Simulation summary

ωB97M-V//ωB97X-D3(BJ) gives the gas-phase reaction Zr(N(CH3)2)4 + cyclo[NHSiH2NHSiH2] → Zr(cyclo[NSiH2NHSiH2])(N(CH3)2)3 + HN(CH3)2 (second reactant: a molecular model of a silazane ring of two Si; surface modeled: silicon nitride) (remark: not checked against measurements; a structure keeps a stray imaginary mode) a reaction enthalpy at 298 K of -31.6 kJ/mol, a Gibbs energy of reaction at 100 °C and 1 bar of -33.3 kJ/mol, a Gibbs energy of reaction at 200 °C and 1 bar of -33.7 kJ/mol, a Gibbs energy of reaction at 300 °C and 1 bar of -33.9 kJ/mol and a Gibbs energy of reaction at 400 °C and 1 bar of -34.1 kJ/mol.

PBE0-D3(BJ) gives the gas-phase reaction SiI3OCH(CH2N(CH3)2)(CH3) → SiIOCH(CH2N(CH3)2)(CH3) + I2 (remark: not checked against measurements) a reaction enthalpy at 298 K of 219.9 kJ/mol and a reaction entropy at 298 K and 1 bar of 151 J/(mol K).

ωB97M(2)//PBE0-D3(BJ) predicts that the gas-phase reaction MoO2Cl2 → MoO2Cl + Cl has a reaction enthalpy at 298 K of 413.4 kJ/mol.

ωB97M-V//PBE0-D3(BJ) predicts that the gas-phase reaction SiF3(NiPr2) → SiHF3 + iPrN=CMe2 (remark: not checked against measurements) has a reaction enthalpy at 298 K of 146.4 kJ/mol, a Gibbs energy of reaction at 298 K and 1 bar of 92 kJ/mol, a Gibbs energy of reaction at 500 K and 1 bar of 54 kJ/mol and a Gibbs energy of reaction at 700 K and 1 bar of 16 kJ/mol.